Simulation summary

formula, space group, theory, remark, result, experiment
V5CAs3, P63/mcm, GGA-PBE, -, density 7.05 g/cm3; E_compound − E_competing phases 96 meV/atom; cohesive energy 5.30 eV per atom; DOS at the Fermi level 0.92 per eV per atom, -
FeI2, P-3m1, r²SCAN+rVV10, -, maximum local magnetic moment 3.53 μB; saturation magnetization 0.00 T, "ordered moment = 3.7 μB (CdI2 type, for Fe)"
Sr2CoGaO5, Cc, r²SCAN+U, -, enthalpy of formation -2.39 eV per atom, -
Fe2CoB, Pna2_1, GGA-PBE, -, volume 9.7 Å³/atom, -
Y5Rh4C8Cl2, Amm2, GGA-PBE, -, magnetic moment per atom 0.00 μ_B/atom, -
TlSn2Br5, I4/mcm, r²SCAN+rVV10, -, magnetic moment per atom 0.00 μ_B/atom, -
Li3Tl, Fm-3m, GGA-PBE, -, magnetic moment per atom 0.00 μ_B/atom, -
MgIn2Se4, I-42m, r²SCAN+rVV10, without LO-TO splitting, highest Γ-point phonon frequency 289 cm^-1, -
P4S5I2, P1, r²SCAN, -, volume 33.7 Å³/atom, -
AsTeCl, P-3m1, r²SCAN+D4, -, volume 27.8 Å³/atom, -
Fe2VO5F, Pmn21, r²SCAN+U, -, enthalpy of formation -2.06 eV per atom, -
NaBaYF6, P-62c, HSE, -, calculated band gap 9.07 eV, -
Tl3ZrF7, Fmm2, PBE0, -, calculated direct band gap 5.81 eV; calculated Eg^SOC 5.46 eV; density 6.34 g/cm3; E_compound − E_competing phases 16 meV/atom, -
Ca(OH)2·H2O, C2/m, r²SCAN+rVV10, -, density 2.04 g/cm3; E_compound − E_competing phases 17 meV/atom; cohesive energy 4.18 eV per atom, -
FeV2Se4, P2/m, r²SCAN, -, density 5.73 g/cm3; E_compound − E_competing phases 58 meV/atom; cohesive energy 4.22 eV per atom; DOS at the Fermi level 0.50 per eV per atom, -
CrF3, R-3c, r²SCAN+U, -, net magnetization μ_0M due to spin canting 60.3 mT, -